Task: estimate the HSE result for Zn on As's site in As2Se3 in C2/m (on the 4i site with 6 Se neighbours at a mean 2.68 Å).
Answer: nearest-neighbor Zn-Se distance (charge state -1) 2.46 angstrom and Zn displacement from the ideal lattice site, charge state -1 0.49 angstrom

Task: estimate the transition-state theory on optB88-vdW//r²SCAN+rVV10 result for the reaction [C2H3O2]* + Ru(EtCp)(dmpd) → dmpd* + [C2H3O2]Ru(EtCp)* (Ru(EtCp)(dmpd) = (2,4-dimethylpentadienyl)(ethylcyclopentadienyl)ruthenium) at a full inhibitor layer of acetic acid (bound by AcOH → C2H3O2* + ½ H2; 5.6 per nm²), less one molecule per cell, on bare TiN(100) slab (1.78 nm² supercell, gas pressure 10 Pa) (remark: not checked against measurements; from a constrained structure, not a true saddle; with estimated vibrations).
Answer: base-10 logarithm of the unimolecular rate constant from the adsorbed state in s⁻¹ at 250 °C -29.4

Q: What does PBEsol on r²SCAN+rVV10 geometries give for perovskite LaScO3 ((001) film at +1% biaxial strain, space group P21/m, pseudocubic axes a ≤ b) (remark: not checked against measurements)?
A: The mean Born dynamical charge of lanthanum in the a direction is 4.31 e, the mean lanthanum dynamical effective charge along the b axis is 3.95 e, the Born effective charge along c averaged over all La ions is 4.28 e, the mean Born dynamical charge of scandium in the a direction is 4.03 e, the mean scandium dynamical effective charge along the b axis is 4.01 e and the Born effective charge along c averaged over all Sc ions is 4.12 e.

Task: estimate the r²SCAN result for an In atom (with a share of the trapped electrons; neighbours O at 2.10, 2.11, 2.23 and 2.36 Å; nearest metal In at 2.70 Å; 1.76 Å from the defect) at an O vacancy (charge 0; the missing O was bonded to 2 In and 1 Zn; nearest metals In at 1.8 Å, In at 1.8 Å, Zn at 2.9 Å, Zn at 3.4 Å and Ga at 3.6 Å) in amorphous form of InGaZnO$_{4}$ (remark: a learned potential made the glass).
Answer: change in s-orbital occupation in the atomic sphere relative to the same atom in the defect-free structure 0.12